First-principles data

formula; space group; functional; theoretical E_g (direct) [eV]
Pb2V2O5(SeO3)2; P-1; AM05; 2.51